{"compound": "strontium calcium silver nitride SrCa2AgN", "space_group": "P4/mmm", "method": "PET-OMAD-S (machine-learned potential)", "VRH shear modulus G [GPa]": 26.87, "polycrystalline Young's modulus (Hill) [GPa]": 67.44, "second-order elastic constant C11 [GPa]": 91.68, "second-order elastic constant C12 [GPa]": 28.82, "second-order elastic constant C13 [GPa]": 22.14, "second-order elastic constant C33 [GPa]": 84.10}
{"compound": "fct PtCo", "system": "ε = +2.4% along [110], all other strain components zero", "method": "r²SCAN", "remark": "without LO-TO splitting", "highest Γ-point phonon frequency [cm-1]": 197}
{"compound": "BaMoBiO6", "space_group": "P312", "system": "on the lattice of BaMoSbO6", "method": "HSE06", "theoretical Eg [eV]": 0.00}
{"compound": "IrWO4", "space_group": "I41md", "method": "r²SCAN", "minimum optical phonon frequency ω_min at the Γ point (imaginary modes negative) [cm-1]": 135.9}
{"compound": "Co2Mn2YLaSb4", "space_group": "C222", "method": "PBEsol+SOC", "DOS within ~0.2 eV of EF [states/eV per atom]": 0.999, "maximum atom-resolved spin moment [Bohr magnetons]": 2.910, "magnitude of the largest atomic orbital magnetic moment [Bohr magnetons]": 0.057}
{"compound": "ordered Co5Si0.5Ge0.5", "space_group": "Imm2", "method": "MACE-MPA-0 (machine-learned potential)", "transverse wave speed cT in a polycrystalline solid [km/s]": 2.900, "Debye temperature from elastic constants [K]": 436.1}
{"compound": "Ni-Ag compound NiAg3", "space_group": "P4/mmm", "method": "HSE06", "volume per atom [Å^3/atom]": 15.8}
{"compound": "cadmium mercury beryllium sulfide Cd2HgBe2S5", "space_group": "R3m", "method": "HSE06", "lattice parameter a [Å]": 3.839, "lattice constant c [Å]": 48.90, "calculated density [g cm⁻³]": 4.820, "avg. NN distance rNN [Å]": 2.276}
{"compound": "potassium aluminum silicide KAlSi", "space_group": "P63/mmc", "method": "LDA", "enthalpy of formation [eV atom⁻¹]": -0.06}
{"compound": "V-Cr compound VCr3", "space_group": "Immm", "method": "GGA-PBEsol", "remark": "without LO-TO splitting", "highest Γ-point phonon frequency [cm-1]": 350}
{"compound": "InBiS3", "space_group": "C2/m", "method": "PET-OMAD-S+D3(BJ) (machine-learned potential)", "volume per atom [Å^3/atom]": 23.2}
{"compound": "zinc blende cadmium selenide", "method": "r²SCAN", "orientation-averaged phonon thermal conductivity at 300 K [W/mK]": 9.079, "mean κ_lat of the monoisotopic crystal at T = 300 K [W/mK]": 9.401, "measured": "CdSe (wurtzite, P63mc): thermal conductivity = 6.2 W/(m K) (single crystal)"}